Computed values

[r2SCAN+rVV10] adsorbate-free Ge(100) with buckled Ge-Ge dimers in a p(2×2) arrangement, Cl atom (bonded to Ge of the surface) of reacted PCl3 (split into Cl2P (on Ge) and Cl (on Ge)), surface coverage 0.78 nm⁻² (remark: other products may be lower): chlorine–germanium bond distance to the surface = 2.20 angstrom, z coordinate relative to the highest non-hydrogen atom of the slab without adsorbate = 1.6 angstrom